Computed values

compound & symmetry & case & method & remark & substitution energy [eV] \\
\hline
kesterite Cu2ZnGeTe4 & - & Zr_Cu center (site 2 of 2), sublattice concentration 1/8 & MACE-MPA-0 (machine-learned potential) & - & -0.2 \\
Zr2TiSe3Te3 & Cm & Bi_Se center (next to 3 Zr), sublattice concentration 1/9 & LDA & doubtful: it includes the strain energy of another functional's geometry & 2.2 \\
nickel boride Ni2B & I4/mcm & Ga_B center, sublattice concentration 1/8 & SevenNet-l3i5 (machine-learned potential) & - & 1.2 \\
Ta2GaC MAX phase & P6_3/mmc & Zr_Ta center, sublattice concentration 1/16 & PBEsol & - & -0.6 \\
TiSi3O8 & P3 & S substituting for O (site 3 of 4), 1 in 24 & PBEsol & - & 3.4 \\
B4 MgSe & - & Si_Se center, sublattice concentration 1/36 & r2SCAN & - & 5.8 \\
InAl7As8 & Pmm2 & Pb substituting for In, 1 in 4 & HSE06 & doubtful: it includes the strain energy of another functional's geometry & 1.9 \\
ScAlO3 perovskite & Pnma & Mn_Sc center, sublattice concentration 1/8 & r2SCAN+rVV10 & doubtful: the cell isn't fully relaxed & 5.3 \\
hafnium zirconium tin selenide Hf2ZrSnSe8 & P2/m & P_Se center (site 2 of 4), sublattice concentration 1/16 & r2SCAN+D3(BJ) & doubtful: it includes the strain energy of another functional's geometry & 2.2 \\
RbKSb2S4 & C2 & Sn substituting for Sb (site 2 of 2), 1 in 8 & HSE06 & - & 0.3 \\
intermetallic SrAu2Cu & R-3m & Ni_Cu center, sublattice concentration 1/8 & PBEsol & - & 0.3 \\
lanthanum lead carbide La3PbC & R-3m & In_Pb center, sublattice concentration 1/7 & r2SCAN & - & 0.5 \\
As2Se3 & C2/m & C substituting for As (3-fold site), 1 in 12 & HSE06 & doubtful: it includes the strain energy of another functional's geometry & 3.5 \\
intermetallic Mg4Pd3In & P4/mmm & Al_Mg center, sublattice concentration 1/16 & MACE-MPA-0 (machine-learned potential) & - & -0.1 \\
intermetallic Ca2MgCu4Ga3 & C222 & Au_Cu center (site 2 of 3), sublattice concentration 1/12 & PBEsol & - & -0.6 \\
MgLa2Zn4In3 & C222 & Cd substituting for In (4-fold site), 1 in 9 & MS0 & doubtful: it includes the strain energy of another functional's geometry & 0.5 \\
intermetallic HfAu2In & Fm-3m & Sn_In center, sublattice concentration 1/8 & r2SCAN & doubtful & 0.8 \\
palladium silicide Pd2Si & P31m & Ge_Pd center (4-fold site), sublattice concentration 1/18 & rev-vdW-DF2 & doubtful: it includes the strain energy of another functional's geometry & 3.0 \\
tungsten cobalt germanide WCoGe & P31m & Sb_Ge center (9-fold site), sublattice concentration 1/9 & optB88-vdW & doubtful: it includes the strain energy of another functional's geometry & 1.0 \\
nickel silicide NiSi & Pmmn & Ga_Si center, sublattice concentration 1/16 & r2SCAN+SOC & doubtful: it includes the strain energy of another functional's geometry & 0.1 \\
intermetallic PtZn2Al & P6_3/mmc & Ge_Al center, sublattice concentration 1/8 & AM05 & doubtful: it includes the strain energy of another functional's geometry & 0.7 \\
wakefieldite (YVO4) & - & Lu_Y center, sublattice concentration 1/6 & r2SCAN & - & 0.3 \\
Ta3Sn & Pm-3n & Sb substituting for Sn, 1 in 16 & PBEsol & - & -0.3 \\
orthorhombic Cu2GeSe3 & Imm2 & Bi substituting for Se (next to 3 Cu and 1 Ge), 1 in 15 & vdW-DF2 & doubtful: it includes the strain energy of another functional's geometry & 1.2 \\